Calculated properties

With r2SCAN+rVV10//rev-vdW-DF2, we obtain for C6H6 adsorbed on Mo(111) (surface cell area 1.2 nm²) (remark: not checked against measurements) a mean adsorption energy per adsorbate (negative if bound) (0.8 per nm²) of -2.27 eV, a mean adsorption energy per adsorbate (negative if bound) (1.7 per nm²) of -2.13 eV, a mean adsorption energy per adsorbate (negative if bound) (2.5 per nm²) of -2.00 eV and a mean adsorption energy per adsorbate (negative if bound) (3.3 per nm²) of -1.70 eV.
Calculations on an adlayer of NH3 on Ru(0001) (1.02 nm² cell) with RPBE//rev-vdW-DF2 yield a mean adsorption energy per adsorbate (negative if bound) (1.0 per nm²) of -0.64 eV, a mean adsorption energy per adsorbate (negative if bound) (2.0 per nm²) of -0.57 eV, a mean adsorption energy per adsorbate (negative if bound) (2.9 per nm²) of -0.50 eV, a mean adsorption energy per adsorbate (negative if bound) (3.9 per nm²) of -0.44 eV, a mean adsorption energy per adsorbate (negative if bound) (4.9 per nm²) of -0.30 eV and a mean adsorption energy per adsorbate (negative if bound) (5.9 per nm²) of -0.21 eV.